| compound | symmetry | system | method | remark | density of electronic states g(E) within roughly 0.4 eV on either side of the Fermi level [states/eV per atom] |
|---|---|---|---|---|---|
| CuO | P42/mmc | - | LDA | doubtful: the average over energy may be far from the value at the Fermi level itself, and can even change the other way | 0.574 |
| fluorite-type AuGa2 | - | Sn_Ga, on 1 of 16 sublattice sites | PBEsol | doubtful | 0.294 |
| YPdAl | P31m | neutral Pd vacancy (next to 3 Al and 6 Y), 27-atom cell | PBE | - | 0.691 |
| PdPtAs4 | P21/c | - | WC | - | 0.160 |
| Si11C | Cm | neutral Si vacancy (site 2 of 11), 36-atom cell | GFN1-xTB (tight binding) | - | 0.195 |
| KWN2F | Pmmm | - | LDA | - | 0.299 |
| Ti3VSi4 | Pmmm | - | PBEsol | - | 0.650 |
| TiNbCN | R3m | Hf_Ti, on 1 of 7 sublattice sites | PBE | - | 0.335 |
| ZrNi5 | F-43m | neutral V_Zr, 24-site supercell | optB88-vdW | doubtful | 1.335 |
| RbCdHg3As3 | Pmm2 | - | PBEsol+D3(BJ) | - | 0.375 |
| NbMoS4 | - | isolated sheet, in-plane strain εxx = εyy = -1% | PBE | doubtful | 0.472 |
| Zr2VN3 | P-3m1 | - | WC | doubtful | 0.536 |
| TiTaAlC | P-3m1 | Hf_Ti, on 1 of 8 sublattice sites | r2SCAN | - | 0.307 |
| CoNi2Si6 | Immm | Ge substituting for Si (next to 2 Co and 2 Ni), 16.7% Ge | WC | - | 0.223 |
| CoNiSi4 | R-3m | Ge_Si (4-fold site), dopant: Ge, 25% | rSCAN | - | 0.196 |
| MgSnSb2 | R3m | B_Sn, on 1 of 7 sublattice sites | PBEsol | - | 0.309 |
| HfTiN | Cmmm | neutral N_i, 24-site supercell | PBEsol | - | 0.464 |
| AcH2 | Fm-3m | neutral V_Ac, 48-site supercell | r2SCAN | - | 0.270 |
| Be4NiSi | F-43m | neutral Ni_Be, 24-site supercell | PBE | doubtful | 0.240 |
| TaWS2Se2 | P3m1 | Nb_Ta, on 1 of 4 sublattice sites | PBE+D3(BJ) | - | 0.356 |
| CdPd7Si4 | P1 | two solute atoms near each other | PBE | doubtful: the cells may differ in a second way, such as a distortion that only some of them made, so their differences needn't come from the stated change | 0.275 |
| PdNb2S6 | - | neutral Nb vacancy in a sheet, 27-atom cell | LDA | doubtful: the average over energy may be far from the value at the Fermi level itself, and can even change the other way | 0.205 |
| HfScW2VMo | Cm | - | SCAN | - | 1.136 |
| HfTaS3Se | P3m1 | Nb substituting for Hf, 1 in 4 | r2SCAN+rVV10 | - | 0.399 |